Formula & Symmetry & System & Functional & Result \\
\hline
MgIn2SiSn2 & Ibam, No. 72 & using the MgIn2GaSn2 cell parameters & HSE06 & density of states N(E) averaged over approximately EF ± 0.4 eV 0.320 states/eV per atom \\
In4Al2P5As & P3m1, No. 156 & +1.6% (0001) biaxial strain & HSE06 & cell length a 4.155 angstrom; c 19.93 angstrom; crystallographic density Dx 4.140 g cm⁻³; avg. NN distance rNN 2.490 angstrom; minimum first-shell distance around In 2.545 angstrom; distance from indium to the furthest atom in its first coordination sphere 2.589 angstrom \\
RuWPtAl & F-43m, No. 216 & - & r2SCAN & density of states N(E) averaged over approximately EF ± 0.2 eV 1.030 states/eV per atom; average Fermi velocity 2.318 10⁵ m/s \\
ordered Ga0.4Al0.6P & Cm, No. 8 & under uniaxial strain of +1.5% in the [100] direction, other dimensions fixed & MACE-MPA-0+D3(BJ) (machine-learned potential) & E_strained − E_unstrained 2.389 meV/atom; uniaxial stress σ (positive in tension) 2.503 GPa \\